Relaxed structures from a DFT study of acetylacetone (enol) adsorbed on GaN(10-10), with one F on each top Ga and one H on each top N

They can include metastable forms and reference structures, such as a clean host or a free molecule. Learned potentials proposed many of the starting structures, and made any amorphous part.

A slab (C5F12Ga48H20N48O2), relaxed in r2SCAN+rVV10 with the first 60 atoms held:
135
Lattice="10.8451 0 0 -4.9375 9.0948 0 0 0 33" pbc="T T F"
F 1.775 0.061 5
F 4.566 1.577 5.001
F 7.358 3.093 5.001
F -0.695 4.609 5
F 2.098 6.124 5
F 4.889 7.641 5
H 8.356 1.256 5.646
H 0.303 2.772 5.646
H 3.095 4.287 5.646
H 5.887 5.803 5.646
H -2.166 7.319 5.646
H 0.626 8.835 5.646
Ga 1.409 0.735 6.594
N 8.537 0.923 6.599
Ga 4.201 2.25 6.594
N 0.484 2.439 6.599
Ga 6.993 3.766 6.594
N 3.276 3.954 6.599
Ga -1.06 5.282 6.594
N 6.068 5.47 6.599
Ga 1.732 6.798 6.594
N -1.985 6.986 6.599
Ga 4.524 8.314 6.594
N 0.807 8.502 6.599
Ga 6.811 0.772 7.478
N 3.098 0.953 7.52
Ga -1.242 2.288 7.478
N 5.89 2.469 7.52
Ga 1.55 3.803 7.478
N -2.163 3.984 7.52
Ga 4.343 5.319 7.478
N 0.629 5.5 7.52
Ga -3.711 6.835 7.478
N 3.421 7.016 7.52
Ga -0.918 8.351 7.478
N -4.632 8.532 7.52
Ga 0 0 9.345
N 7.122 0.199 9.311
Ga 2.792 1.516 9.345
N -0.931 1.714 9.311
Ga 5.585 3.031 9.345
N 1.862 3.23 9.311
Ga -2.469 4.547 9.345
N 4.654 4.746 9.312
Ga 0.324 6.063 9.345
N -3.399 6.262 9.311
Ga 3.116 7.579 9.345
N -0.607 7.777 9.311
Ga 5.423 0 10.237
Ga 8.214 1.516 10.238
Ga 0.162 3.032 10.237
Ga 2.954 4.548 10.237
Ga 5.746 6.063 10.238
Ga -2.307 7.579 10.237
N 1.7 0.198 10.264
N 4.492 1.714 10.264
N 7.284 3.23 10.265
N -0.769 4.745 10.264
N 2.023 6.261 10.264
N 4.816 7.777 10.264
Ga 1.396 0.758 12.098
N 8.519 0.955 12.069
Ga 4.187 2.274 12.097
N 0.466 2.471 12.069
Ga 6.979 3.79 12.095
N 3.259 3.987 12.069
Ga -1.074 5.305 12.094
N 6.05 5.503 12.069
Ga 1.72 6.822 12.094
N -2.004 7.018 12.069
Ga 4.513 8.338 12.096
N 0.79 8.536 12.07
Ga 6.819 0.76 12.988
N 3.095 0.959 13.024
Ga -1.234 2.272 12.988
N 5.889 2.473 13.02
Ga 1.559 3.787 12.987
N 8.679 3.985 13.017
Ga 4.35 5.306 12.986
N 0.63 5.501 13.013
Ga 7.139 6.823 12.988
N 3.421 7.02 13.019
Ga -0.915 8.341 12.985
N -4.635 8.537 13.025
N 7.13 0.2 14.815
N -0.924 1.709 14.815
N 1.867 3.221 14.815
Ga 8.365 4.565 14.846
N 4.654 4.74 14.812
Ga 0.311 6.086 14.838
N 7.439 6.255 14.812
Ga 3.108 7.598 14.848
N -0.607 7.778 14.806
Ga 0.001 0.013 14.863
Ga 2.785 1.52 14.866
Ga 5.576 3.044 14.852
N 1.72 0.154 15.731
Ga 8.231 1.498 15.738
N 4.514 1.684 15.727
Ga 0.169 3.024 15.721
N 7.302 3.199 15.732
Ga 2.958 4.535 15.723
N -0.753 4.721 15.702
Ga 5.753 6.04 15.736
N 2.035 6.236 15.713
Ga -2.293 7.55 15.74
N 4.83 7.744 15.733
Ga 0.497 9.074 15.73
H 1.614 0.414 16.727
H 4.375 1.983 16.702
H 7.121 3.528 16.686
H -0.933 5.056 16.655
H 1.851 6.562 16.667
H 4.651 8.073 16.687
F 8.613 0.851 17.347
F -1.907 6.779 17.289
F 0.852 8.373 17.319
F 0.461 2.489 17.379
F 3.283 3.976 17.369
F 6.072 5.377 17.352
O 2.326 0.367 18.502
H 3.715 0.9 18.489
O 4.437 1.607 18.71
H -0.246 0.968 19.053
H 4.928 4.144 19.285
C 1.834 1.06 19.443
C 3.869 2.361 19.632
C 0.437 0.764 19.881
C 2.592 2.086 20.063
C 4.71 3.476 20.122
H -4.577 8.796 20.121
H 5.663 3.087 20.486
H 0.138 1.358 20.742
H 2.148 2.694 20.837
H 4.213 4.034 20.912

A slab (C5F12Ga48H20N48O2), relaxed in r2SCAN+rVV10 with the first 60 atoms held:
135
Lattice="10.8451 0 0 -4.9375 9.0948 0 0 0 33" pbc="T T F"
F 1.775 0.061 5
F 4.566 1.577 5.001
F 7.358 3.093 5.001
F -0.695 4.609 5
F 2.098 6.124 5
F 4.889 7.641 5
H 8.356 1.256 5.646
H 0.303 2.772 5.646
H 3.095 4.287 5.646
H 5.887 5.803 5.646
H -2.166 7.319 5.646
H 0.626 8.835 5.646
Ga 1.409 0.735 6.594
N 8.537 0.923 6.599
Ga 4.201 2.25 6.594
N 0.484 2.439 6.599
Ga 6.993 3.766 6.594
N 3.276 3.954 6.599
Ga -1.06 5.282 6.594
N 6.068 5.47 6.599
Ga 1.732 6.798 6.594
N -1.985 6.986 6.599
Ga 4.524 8.314 6.594
N 0.807 8.502 6.599
Ga 6.811 0.772 7.478
N 3.098 0.953 7.52
Ga -1.242 2.288 7.478
N 5.89 2.469 7.52
Ga 1.55 3.803 7.478
N -2.163 3.984 7.52
Ga 4.343 5.319 7.478
N 0.629 5.5 7.52
Ga -3.711 6.835 7.478
N 3.421 7.016 7.52
Ga -0.918 8.351 7.478
N -4.632 8.532 7.52
Ga 0 0 9.345
N 7.122 0.199 9.311
Ga 2.792 1.516 9.345
N -0.931 1.714 9.311
Ga 5.585 3.031 9.345
N 1.862 3.23 9.311
Ga -2.469 4.547 9.345
N 4.654 4.746 9.312
Ga 0.324 6.063 9.345
N -3.399 6.262 9.311
Ga 3.116 7.579 9.345
N -0.607 7.777 9.311
Ga 5.423 0 10.237
Ga 8.214 1.516 10.238
Ga 0.162 3.032 10.237
Ga 2.954 4.548 10.237
Ga 5.746 6.063 10.238
Ga -2.307 7.579 10.237
N 1.7 0.198 10.264
N 4.492 1.714 10.264
N 7.284 3.23 10.265
N -0.769 4.745 10.264
N 2.023 6.261 10.264
N 4.816 7.777 10.264
Ga 1.397 0.757 12.094
N 8.518 0.953 12.068
Ga 4.189 2.275 12.096
N 0.467 2.471 12.068
Ga 6.975 3.789 12.094
N 3.259 3.988 12.068
Ga -1.072 5.306 12.095
N 6.049 5.505 12.074
Ga 1.719 6.823 12.095
N -2.004 7.018 12.073
Ga 4.51 8.335 12.096
N 0.79 8.536 12.069
Ga 6.817 0.762 12.988
N 3.097 0.954 13.018
Ga -1.237 2.276 12.98
N 5.885 2.474 13.028
Ga 1.558 3.794 12.983
N 8.675 3.986 13.004
Ga 4.347 5.306 12.991
N 0.629 5.507 13.019
Ga -3.702 6.819 12.996
N 3.417 7.019 13.024
Ga -0.909 8.337 12.988
N -4.632 8.531 13.016
Ga 10.834 0.015 14.842
N 7.122 0.2 14.812
Ga 2.784 1.533 14.845
N 9.916 1.707 14.802
N 1.87 3.229 14.805
Ga 8.368 4.549 14.839
N 4.651 4.745 14.818
N 7.449 6.253 14.834
N -0.602 7.776 14.817
Ga 5.576 3.051 14.865
Ga 0.316 6.077 14.857
Ga 3.102 7.597 14.856
N 1.712 0.171 15.717
Ga 8.227 1.504 15.726
N 4.503 1.685 15.73
Ga 0.174 3.008 15.713
N 7.298 3.199 15.726
Ga 2.96 4.53 15.738
N -0.747 4.7 15.674
Ga 5.748 6.048 15.744
N 2.038 6.234 15.74
Ga -2.294 7.565 15.735
N 4.829 7.754 15.717
Ga 0.496 9.08 15.737
H 1.535 0.5 16.672
H 4.321 2.009 16.685
H 7.237 3.545 16.695
H -0.979 4.897 16.655
H 1.844 6.542 16.699
H 4.656 8.081 16.672
F 8.616 0.823 17.322
F 0.554 2.361 17.322
F 3.295 3.859 17.349
F 5.963 5.473 17.397
F -1.912 7.061 17.392
F 0.878 8.482 17.358
O -2.182 4.296 18.077
H -0.796 5.673 18.362
O 0.141 5.566 18.632
H 7.811 1.849 19.184
C 8.822 3.708 19.168
H 6.762 3.258 19.407
H 2.294 4.273 19.408
C 0.23 4.625 19.572
C 7.724 2.822 19.677
C -0.808 3.808 19.919
C 1.577 4.562 20.183
H 1.873 5.547 20.55
H 7.779 2.669 20.754
H -0.663 3.138 20.755
H 1.612 3.836 20.991

A slab (C5F12Ga48H20N48O2), relaxed in r2SCAN+rVV10 with the first 60 atoms held:
135
Lattice="10.8451 0 0 -4.9375 9.0948 0 0 0 33" pbc="T T F"
F 1.775 0.061 5
F 4.566 1.577 5.001
F 7.358 3.093 5.001
F -0.695 4.609 5
F 2.098 6.124 5
F 4.889 7.641 5
H 8.356 1.256 5.646
H 0.303 2.772 5.646
H 3.095 4.287 5.646
H 5.887 5.803 5.646
H -2.166 7.319 5.646
H 0.626 8.835 5.646
Ga 1.409 0.735 6.594
N 8.537 0.923 6.599
Ga 4.201 2.25 6.594
N 0.484 2.439 6.599
Ga 6.993 3.766 6.594
N 3.276 3.954 6.599
Ga -1.06 5.282 6.594
N 6.068 5.47 6.599
Ga 1.732 6.798 6.594
N -1.985 6.986 6.599
Ga 4.524 8.314 6.594
N 0.807 8.502 6.599
Ga 6.811 0.772 7.478
N 3.098 0.953 7.52
Ga -1.242 2.288 7.478
N 5.89 2.469 7.52
Ga 1.55 3.803 7.478
N -2.163 3.984 7.52
Ga 4.343 5.319 7.478
N 0.629 5.5 7.52
Ga -3.711 6.835 7.478
N 3.421 7.016 7.52
Ga -0.918 8.351 7.478
N -4.632 8.532 7.52
Ga 0 0 9.345
N 7.122 0.199 9.311
Ga 2.792 1.516 9.345
N -0.931 1.714 9.311
Ga 5.585 3.031 9.345
N 1.862 3.23 9.311
Ga -2.469 4.547 9.345
N 4.654 4.746 9.312
Ga 0.324 6.063 9.345
N -3.399 6.262 9.311
Ga 3.116 7.579 9.345
N -0.607 7.777 9.311
Ga 5.423 0 10.237
Ga 8.214 1.516 10.238
Ga 0.162 3.032 10.237
Ga 2.954 4.548 10.237
Ga 5.746 6.063 10.238
Ga -2.307 7.579 10.237
N 1.7 0.198 10.264
N 4.492 1.714 10.264
N 7.284 3.23 10.265
N -0.769 4.745 10.264
N 2.023 6.261 10.264
N 4.816 7.777 10.264
Ga 1.396 0.757 12.095
N 8.518 0.955 12.07
Ga 4.188 2.277 12.093
N 0.466 2.471 12.069
Ga 6.978 3.789 12.097
N 3.258 3.989 12.069
Ga -1.075 5.306 12.095
N 6.049 5.502 12.073
Ga 1.718 6.822 12.094
N -2.006 7.018 12.073
Ga 4.51 8.336 12.095
N 0.789 8.535 12.068
Ga 6.816 0.76 12.987
N 3.099 0.959 13.015
Ga -1.234 2.273 12.986
N 5.885 2.472 13.023
Ga 1.558 3.791 12.985
N -2.165 3.987 13.019
Ga 4.348 5.307 12.993
N 0.626 5.503 13.018
Ga 7.138 6.819 12.996
N 3.416 7.019 13.018
Ga -0.912 8.34 12.986
N 6.211 8.532 13.014
Ga 10.838 0.002 14.847
N 7.123 0.195 14.812
Ga 2.788 1.533 14.845
N -0.924 1.704 14.812
N 1.864 3.228 14.811
Ga 8.365 4.562 14.849
N 4.65 4.745 14.817
Ga 0.309 6.081 14.847
N 7.443 6.257 14.831
Ga 3.102 7.592 14.849
N -0.605 7.779 14.811
Ga 5.573 3.052 14.856
N 1.72 0.172 15.699
Ga 8.227 1.495 15.724
N 4.508 1.685 15.737
Ga 0.172 3.011 15.727
N 7.305 3.192 15.716
Ga 2.961 4.53 15.734
N -0.753 4.713 15.72
N 2.032 6.231 15.726
Ga -2.299 7.564 15.736
N 4.823 7.733 15.711
Ga 0.496 9.075 15.739
Ga 5.759 6.04 15.775
H 1.539 0.485 16.658
H 4.318 1.996 16.695
H 7.116 3.529 16.666
H -0.929 5.045 16.674
H 1.852 6.566 16.677
H 4.714 8.055 16.677
F 6.064 5.182 17.3
F -1.849 6.903 17.321
F 0.911 8.425 17.337
F 8.581 0.896 17.355
F 0.511 2.412 17.359
F 3.253 3.906 17.37
O 6.417 7.95 18.143
H -3.015 8.666 18.392
O 2.415 0.388 18.718
H 3.673 8.376 18.942
H 4.419 6.769 19.133
C 5.785 8.397 19.139
H 2.292 2.908 19.455
C 4.448 7.807 19.467
C 1.616 0.932 19.624
C 0.396 0.375 19.918
C 2.158 2.161 20.243
H 4.231 7.865 20.533
H -0.208 0.809 20.701
H 3.144 1.963 20.67
H 1.492 2.55 21.008

A slab (C5F12Ga48H20N48O2), relaxed in r2SCAN+rVV10 with the first 60 atoms held:
135
Lattice="10.8451 0 0 -4.9375 9.0948 0 0 0 33" pbc="T T F"
F 1.775 0.061 5
F 4.566 1.577 5.001
F 7.358 3.093 5.001
F -0.695 4.609 5
F 2.098 6.124 5
F 4.889 7.641 5
H 8.356 1.256 5.646
H 0.303 2.772 5.646
H 3.095 4.287 5.646
H 5.887 5.803 5.646
H -2.166 7.319 5.646
H 0.626 8.835 5.646
Ga 1.409 0.735 6.594
N 8.537 0.923 6.599
Ga 4.201 2.25 6.594
N 0.484 2.439 6.599
Ga 6.993 3.766 6.594
N 3.276 3.954 6.599
Ga -1.06 5.282 6.594
N 6.068 5.47 6.599
Ga 1.732 6.798 6.594
N -1.985 6.986 6.599
Ga 4.524 8.314 6.594
N 0.807 8.502 6.599
Ga 6.811 0.772 7.478
N 3.098 0.953 7.52
Ga -1.242 2.288 7.478
N 5.89 2.469 7.52
Ga 1.55 3.803 7.478
N -2.163 3.984 7.52
Ga 4.343 5.319 7.478
N 0.629 5.5 7.52
Ga -3.711 6.835 7.478
N 3.421 7.016 7.52
Ga -0.918 8.351 7.478
N -4.632 8.532 7.52
Ga 0 0 9.345
N 7.122 0.199 9.311
Ga 2.792 1.516 9.345
N -0.931 1.714 9.311
Ga 5.585 3.031 9.345
N 1.862 3.23 9.311
Ga -2.469 4.547 9.345
N 4.654 4.746 9.312
Ga 0.324 6.063 9.345
N -3.399 6.262 9.311
Ga 3.116 7.579 9.345
N -0.607 7.777 9.311
Ga 5.423 0 10.237
Ga 8.214 1.516 10.238
Ga 0.162 3.032 10.237
Ga 2.954 4.548 10.237
Ga 5.746 6.063 10.238
Ga -2.307 7.579 10.237
N 1.7 0.198 10.264
N 4.492 1.714 10.264
N 7.284 3.23 10.265
N -0.769 4.745 10.264
N 2.023 6.261 10.264
N 4.816 7.777 10.264
Ga 1.397 0.757 12.095
N 8.518 0.956 12.069
Ga 4.19 2.275 12.095
N 0.466 2.471 12.069
Ga 6.98 3.791 12.095
N 3.258 3.988 12.069
Ga -1.073 5.307 12.095
N 6.05 5.503 12.069
Ga 1.721 6.822 12.096
N -2.001 7.021 12.073
Ga 4.509 8.338 12.094
N 0.79 8.535 12.072
Ga 6.818 0.76 12.993
N 3.099 0.955 13.014
Ga -1.236 2.275 12.985
N 5.89 2.474 13.018
Ga 1.558 3.789 12.986
N -2.164 3.989 13.018
Ga 4.349 5.308 12.987
N 0.628 5.503 13.019
Ga -3.705 6.823 12.986
N 3.42 7.022 13.023
Ga -0.907 8.339 12.996
N 6.208 8.534 13.014
Ga 10.833 0.012 14.845
N 7.124 0.201 14.817
Ga 2.795 1.523 14.847
N 9.915 1.71 14.811
Ga 5.581 3.05 14.849
N 1.867 3.219 14.812
Ga -2.476 4.569 14.847
N 4.656 4.744 14.812
Ga 0.317 6.08 14.849
N 7.443 6.26 14.811
N -0.601 7.777 14.831
Ga 3.104 7.599 14.856
N 1.71 0.167 15.698
Ga 8.225 1.5 15.734
N 4.525 1.684 15.711
Ga 0.174 3.01 15.727
N 7.305 3.206 15.726
Ga 2.964 4.525 15.724
N -0.75 4.714 15.72
Ga 5.757 6.043 15.739
N 2.044 6.223 15.716
Ga -2.299 7.564 15.735
N 4.831 7.747 15.737
Ga 0.496 9.071 15.776
H 1.548 0.489 16.657
H 4.314 1.952 16.677
H 7.122 3.539 16.678
H -0.932 5.043 16.674
H 1.864 6.566 16.666
H 4.674 8.076 16.695
F 6.075 5.341 17.337
F -1.992 6.822 17.32
F 1.052 8.348 17.3
F 8.588 0.915 17.37
F 0.491 2.399 17.359
F 3.275 3.899 17.354
O 3.468 0.451 18.135
H -2.843 8.749 18.387
O -3.795 8.785 18.714
H 4.614 2.978 18.935
C 3.44 1.222 19.132
H 5.551 1.474 19.128
H 9.945 1.168 19.454
C 4.666 2.019 19.46
C 1.125 0.656 19.62
C 2.259 1.373 19.913
C -0.199 0.873 20.241
H 4.736 2.233 20.526
H 2.226 2.115 20.697
H 5.338 9.035 20.671
H -0.161 1.645 21.005
